- cubic pyrochlore lead pyrotantalate (311): r²SCAN+rVV10 surface energy σ 1.0 J/m²